r²SCAN gives CdVO3 (R-3c) a calculated density of 6.62 g cm⁻³, an energy relative to competing phases of 57 meV atom⁻¹, a cohesive energy (E_coh) of 4.92 eV/atom and a N(EF) of 0.39 per eV per atom.

r²SCAN+rVV10 predicts that beta-magnesium silver antimonide has a calculated density of 6.43 g cm⁻³, an energy relative to competing phases of 38 meV atom⁻¹, a cohesive energy (E_coh) of 2.83 eV/atom and a N(EF) of 0.10 per eV per atom.